DFT results

Q: What does B2GP-PLYP-D3(BJ)//ωB97X-D3(BJ) give for the gas-phase DI channel e⁻ + CH$_{2}$I$_{2}$ → 2e⁻ + CHI$_{2}$⁺ + H (remark: this method's mean absolute error is over its lab check's limit)?
A: The thermochemical reaction threshold ΔE(0 K) is 11.70 eV.

Q: What does PBEsol on r2SCAN+rVV10 geometries give for a polar o-phase (Pca21) Hf$_{0.5}$Zr$_{0.5}$O$_{2}$ (001) film with 6 layers of metal ions and vacuum on both sides (polar axis c, Hf and Zr in alternate planes, at -1.5% biaxial strain, with 1 × (OH⁻ added on the positive face and H⁺ added on the negative face) per 26 Å² cell) (remark: not checked against measurements; rough, as the bare film leaves this phase)?
A: The adsorption energy ΔE$_{ads}$ of H$_{2}$O on the bare slab, normalized per pair of surface charges added (negative if stabilizing) is -0.567 eV.

Task: estimate the r2SCAN on HSE06 geometries result for Ni on the Ga site in wurtzite GaN (charge -1, spin 1, about C1 symmetry, nucleus: Ga with 4 N at 1.90 to 1.96 Å, 3.21 Å from the atom with the most spin).
Answer: ⁶⁹Ga quadrupole coupling constant -13.7 MHz and spin-up minus spin-down electron count in the atom's Voronoi cell -0.001 electrons

Task: estimate the r2SCAN meta-GGA result for interstitial F next to interstitial H in monoclinic ZrO2 (space group P21/c) (charge +1, C1 symmetry, local vibrational mode: the highest of 2, mainly a stretch of O-H).
Answer: harmonic wavenumber 3581 cm^-1, harmonic frequency with the defect's H replaced by D 2604 cm^-1 and ω$_{harm}$ (¹⁶O→¹⁸O, one O at 0.97 Å from defect H) 3569 cm^-1